aluminum nitride (AlN), Zr–N complex (Zr_{Al}–Nᵢ), charge -1, spin 1/2, about C1 symmetry, nucleus: Al with 4 N at 1.76 to 1.91 Å, 3.36 Å from the atom with the most spin by DFT-HSE06 (remark: this charge is never the stable one; the isotropic part lacks core polarization) → smallest-magnitude principal component of A(²⁷Al) -15.0 MHz, ²⁷Al principal hyperfine constant Aii (middle in magnitude) -19.6 MHz, largest-magnitude principal value of the ²⁷Al hyperfine tensor -19.7 MHz